ordered AuAlSe1.5S0.5 (P1) by mBEEF → hole effective mass mh* harmonically averaged over directions 0.427 m₀
Rb2AlH5 (P4/mmm) by PET-OMAD-S (machine-learned potential) → mean atomic volume 16.8 Å³/atom
TaMoCo2 (Cmmm) by hybrid DFT (HSE06) → calculated energy gap 0.00 eV
Sc2TiN3 (Immm), at the lattice parameters of Sc2ZrN3 by DFT (PBEsol) → ρ(300 K) 28.5 uOhm cm
ZrTiZn (P4/nmm) by MACE-MPA-0 (machine-learned potential) → VRH shear modulus G 32.36 GPa, Hill-averaged Young's modulus 86.87 GPa, c11 125.1 GPa, c12 59.28 GPa, c13 88.46 GPa, c33 106.0 GPa
Ca2IrCuN2 (Pmmm) by hybrid DFT (HSE06) → B0 112 GPa
BaAg2InSn (I-4m2) by r²SCAN+SOC → formation enthalpy -0.35 eV per atom
ordered CaMg0.5Zn0.5Ga2Al (C222) by DFT (LDA) → mean atomic volume 19.1 Å³/atom
TiCuSiP (P4/nmm) by r²SCAN+rVV10 → formation enthalpy -0.64 eV per atom
BaZnOS (P63mc) by hybrid DFT (HSE06) → calculated energy gap 3.63 eV [measured: BaZnOS (orthorhombic): band gap = 3.9 eV]
Fe2Ni2Ga (R-3m) by DFT (r2SCAN) (remark: without LO-TO splitting) → highest Γ-point phonon frequency 261 cm⁻¹
CsRb2PF6 (R3) by HSE06+BSE → binding energy E_bind of the lowest momentum-direct exciton 1.611 eV, EX (lowest bright state) 4.534 eV, 589 nm refractive index with excitonic contributions included 1.592
L12 Pt3Pd by DFT (PBEsol) (remark: doubtful) → average band velocity magnitude at EF 2.931 10⁵ m/s
Rb3YCl6 (R-3), at the lattice parameters of Rb3LaCl6 by DFT (r2SCAN) (remark: without LO-TO splitting) → highest Γ-point phonon frequency 252 cm⁻¹
ordered Sc0.25In0.5Al0.25N (R-3m), +3.6% biaxial strain parallel to (0001), zero out-of-plane strain by DFT (PBEsol) → mean nearest-neighbour distance 2.256 angstrom, minimum first-shell distance around Sc 2.264 angstrom, maximum first-shell Sc–neighbour separation r_max 2.264 angstrom
TaV3O10 (P1) by DFT (r2SCAN) → formation enthalpy -2.59 eV per atom
rhombohedral KNbO3, (0001) in-plane biaxial strain of -2% by LAK → energy difference ΔE with respect to the unstrained lattice 10.55 meV atom⁻¹, average in-plane normal stress (+ tensile, − compressive) -5.934 GPa
YRu2P2 (I4/mmm) by DFT (PBEsol) (remark: without LO-TO splitting) → highest Γ-point phonon frequency 437 cm⁻¹
MgCN2 (Pnma) by DFT (PBEsol) (remark: without LO-TO splitting) → highest Γ-point phonon frequency 2145 cm⁻¹
Gd3ScO (Pm-3m) by LDA+U (remark: not the ground state) → net spin moment 4.37 Bohr magnetons per atom
Ti2Ru3Al (P4/mmm), +1.2% biaxial strain in the (001) plane by AM05 → mean atomic volume 14.0 Å³/atom
Ga3PSb2 (Pmm2) by PET-OMat-S (machine-learned potential) → formation enthalpy -0.19 eV per atom
AuGaS2 (I-42d), at the lattice parameters of AgGaS2 by MACE-MPA-0 (machine-learned potential) → lowest zone-center optical phonon frequency (negative if imaginary) -29.59 cm⁻¹
HfZr2Se3Te3 (P3m1) by HSE06+D3(BJ) → formation enthalpy -1.28 eV per atom